Simulation summary

Compound & Symmetry & Functional & Result & experiment \\
\hline
Li2CaZrSe4 & P2/m, #10 & r²SCAN shifted to the HSE06 gap & long-wavelength limit of the optical refractive index n_∞ 2.67; high-frequency relative permittivity 7.12; RI at 589 nm 2.96; optical birefringence (λ → ∞) 0.220; Δn(589 nm) 0.363; direct optical absorption onset E_onset at 1 μm⁻¹ 1.50 eV & - \\
Cs2AgGa3F12 & R-3m, #166 & r²SCAN shifted to the HSE06 gap & long-wavelength limit of the optical refractive index n_∞ 1.48; high-frequency relative permittivity 2.20; RI at 589 nm 1.49; optical birefringence (λ → ∞) 0.010; Δn(589 nm) 0.011; V_d 85 & - \\
Ba4YSbO8 & Cmmm, #65 & r²SCAN shifted to the HSE06 gap & long-wavelength limit of the optical refractive index n_∞ 1.91; high-frequency relative permittivity 3.65; RI at 589 nm 1.94; optical birefringence (λ → ∞) 0.036; Δn(589 nm) 0.038; V_d 41 & - \\
BaCN2 & P3121, #152 & r²SCAN shifted to the HSE06 gap & long-wavelength limit of the optical refractive index n_∞ 1.95; high-frequency relative permittivity 3.79; RI at 589 nm 1.99; optical birefringence (λ → ∞) 0.048; Δn(589 nm) 0.053; V_d 28 & - \\
Rb2Cd2PdCl8 & C2/m, #12 & r²SCAN+rVV10 shifted to the HSE06 gap & long-wavelength limit of the optical refractive index n_∞ 1.84; high-frequency relative permittivity 3.37; RI at 589 nm 1.88; optical birefringence (λ → ∞) 0.135; Δn(589 nm) 0.159; V_d 27 & - \\
Na2Sr3ThS6 & C2/m & r²SCAN+rVV10 shifted to the HSE06 gap & long-wavelength limit of the optical refractive index n_∞ 2.14; high-frequency relative permittivity 4.58; RI at 589 nm 2.23; optical birefringence (λ → ∞) 0.026; Δn(589 nm) 0.031; V_d 17 & - \\
Ag3BiSe3 & R3c, #161 & r²SCAN shifted to the HSE06 gap+SOC & long-wavelength limit of the optical refractive index n_∞ 3.37; high-frequency relative permittivity 11.4; RI at 589 nm 4.57; optical birefringence (λ → ∞) 0.005; Δn(589 nm) 0.279; direct optical absorption onset E_onset at 1 μm⁻¹ 1.43 eV & - \\
SnS2 & R-3m, #166 & r²SCAN+rVV10 shifted to the HSE06 gap & long-wavelength limit of the optical refractive index n_∞ 2.45; high-frequency relative permittivity 6.00; RI at 589 nm 2.59; optical birefringence (λ → ∞) 0.202; Δn(589 nm) 0.244; direct optical absorption onset E_onset at 1 μm⁻¹ 2.81 eV & SnS2 (CdI2 type, P-3m1): size of the birefringence 0.69 (single crystal, at 690 nm); SnS2 (P-3m1): refractive index 2.16 (along c), electronic permittivity 7.6 (in the basal plane, infrared reflectivity) \\
Ba5V5O14 & C2, #5 & r²SCAN+U shifted to the HSE06 gap & long-wavelength limit of the optical refractive index n_∞ 2.28; high-frequency relative permittivity 5.18; RI at 589 nm 3.18; optical birefringence (λ → ∞) 0.200; Δn(589 nm) 1.064; direct optical absorption onset E_onset at 1 μm⁻¹ 1.98 eV & - \\
Tl3BiSc2S6 & C2/m, #12 & r²SCAN shifted to the HSE06 gap+SOC & long-wavelength limit of the optical refractive index n_∞ 3.09; high-frequency relative permittivity 9.56; RI at 589 nm 3.84; optical birefringence (λ → ∞) 0.078; Δn(589 nm) 0.029; direct optical absorption onset E_onset at 1 μm⁻¹ 1.86 eV & - \\
Ag3IrF6 & P21/c & r²SCAN shifted to the HSE06 gap+SOC & long-wavelength limit of the optical refractive index n_∞ 1.81; high-frequency relative permittivity 3.29; RI at 589 nm 1.83; optical birefringence (λ → ∞) 0.023; Δn(589 nm) 0.011; direct optical absorption onset E_onset at 1 μm⁻¹ 1.78 eV & - \\
TlAgMnCl6 & P312, #149 & r²SCAN+U+rVV10 shifted to the HSE06 gap & long-wavelength limit of the optical refractive index n_∞ 2.34; high-frequency relative permittivity 5.47; RI at 589 nm 2.78; optical birefringence (λ → ∞) 0.034; Δn(589 nm) 0.393; direct optical absorption onset E_onset at 1 μm⁻¹ 1.48 eV & - \\
Ba2CaAs2 & P21/c, #14 & r²SCAN+rVV10 shifted to the HSE06 gap & long-wavelength limit of the optical refractive index n_∞ 2.68; high-frequency relative permittivity 7.17; RI at 589 nm 3.24; optical birefringence (λ → ∞) 0.074; Δn(589 nm) 0.146; direct optical absorption onset E_onset at 1 μm⁻¹ 2.20 eV & - \\
Sr3Al2N4 & C2/c, #15 & r²SCAN shifted to the HSE06 gap & long-wavelength limit of the optical refractive index n_∞ 2.21; high-frequency relative permittivity 4.86; RI at 589 nm 2.30; optical birefringence (λ → ∞) 0.056; Δn(589 nm) 0.072; V_d 17 & - \\
C20H15N3O & P-1 & r²SCAN+rVV10 shifted to the HSE06 gap & long-wavelength limit of the optical refractive index n_∞ 1.85; high-frequency relative permittivity 3.40; RI at 589 nm 1.91; optical birefringence (λ → ∞) 0.300; Δn(589 nm) 0.357; V_d 16 & - \\
K2NaPdF6 & I4/mmm, #139 & r²SCAN shifted to the HSE06 gap & long-wavelength limit of the optical refractive index n_∞ 1.53; high-frequency relative permittivity 2.35; RI at 589 nm 1.56; optical birefringence (λ → ∞) 0.026; Δn(589 nm) 0.021; V_d 28 & - \\